PBE+D2 predicts that Co2NiSi6 (Cmcm) has a DOS near EF (about ±0.4 eV) of 0.272 states/eV per atom.

LDA gives MgMn2Se4 (Fd-3m) ((001)-layered antiferromagnetic order) a DOS near EF (about ±0.4 eV) of 0.760 states/eV per atom, a maximum atom-resolved spin moment of 2.598 μB and a ΔE vs. FM start of -25.31 meV per Mn atom.

GGA-PBE gives Lu2CoAl8 (P4/mmm) (pressure: 6 GPa) a DOS near EF (about ±0.4 eV) of 0.299 states/eV per atom.

LDA gives Co (Fm-3m) (remark: doubtful) a DOS near EF (about ±0.4 eV) of 2.085 states/eV per atom.

r²SCAN gives Al4Hf3C6 (R-3m) a DOS near EF (about ±0.4 eV) of 0.126 states/eV per atom.

GGA-PBEsol predicts that NbMo2ReS8 (P-6m2) has a DOS near EF (about ±0.4 eV) of 0.399 states/eV per atom and a degree of spin polarisation around EF of 7.39 %.

GGA-PBEsol gives S2MoO9 (P4/mmm) a DOS near EF (about ±0.4 eV) of 0.330 states/eV per atom.

LDA gives FeIn2S4 (Fd-3m) ((001)-layered antiferromagnetic order) a DOS near EF (about ±0.4 eV) of 0.405 states/eV per atom and a maximum atom-resolved spin moment of 3.307 μB.

LDA predicts that VReS4 (P-3m1) ((0001)-plane biaxial strain: +1%) has a DOS near EF (about ±0.4 eV) of 0.780 states/eV per atom and a maximum atom-resolved spin moment of 0.001 μB.

GGA-PBE gives Ni3Cu4Al5 (Cmm2) a DOS near EF (about ±0.4 eV) of 0.460 states/eV per atom.

GGA-PBEsol predicts that RuCo2NiSi8 (Cmmm) (+2% equibiaxial strain in (001), other strain components zero) has a DOS near EF (about ±0.4 eV) of 0.364 states/eV per atom, an energy relative to the unstrained structure of 12.46 meV/atom and an average in-plane stress (tensile positive) of 7.173 GPa.

rVV10 gives Bi8Se9 (R-3m) (on the lattice of Bi8Te9) a DOS near EF (about ±0.4 eV) of 0.182 states/eV per atom.

GGA-PBEsol predicts that SrRuO3 (C2/m) has a DOS near EF (about ±0.4 eV) of 0.599 states/eV per atom.

GGA-PBE predicts that Ti2TaWAl8 (Imm2) has a DOS near EF (about ±0.4 eV) of 0.491 states/eV per atom.

r2SCAN+D3(BJ) predicts that AlPN2 (P3m1) has a DOS near EF (about ±0.4 eV) of 0.145 states/eV per atom.

PW91 predicts that AgRu (Pmma) has a DOS near EF (about ±0.4 eV) of 0.965 states/eV per atom.